With r2SCAN meta-GGA, we obtain for cubic ReO3 (Pm-3m) (remark: without LO-TO splitting) a top zone-centre optical mode of 693 1/cm.

Calculations on Pt4Pd2GeSi2 (Immm) with r2SCAN meta-GGA yield an a of 3.940 Å, a b-axis length of 3.961 Å, a c of 18.24 Å, a density ρ of 13.09 g/cm^3, an average nearest-neighbor distance of 2.470 Å and a distance from germanium to the closest atom in its first coordination shell of 2.539 Å.

Calculations on CaCu5-type SrCu5 ((0001) biaxial strain, ε = -1%) with PET-OMAD-S (machine-learned potential) yield a strain energy per atom of 1.361 meV atom⁻¹ and a direction-averaged in-plane stress σip (positive for tension) of -1.452 GPa.

With DFT-LDA, we obtain for ordered Mg0.25Cd0.75O (P3m1) (+1% strain applied along the [0001] axis) an a of 3.449 Å, a c of 11.43 Å, a density ρ of 6.000 g/cm^3, an average nearest-neighbor distance of 2.088 Å, a distance from cadmium to the closest atom in its first coordination shell of 2.154 Å and a longest Cd bond length in the first coordination shell of 2.181 Å.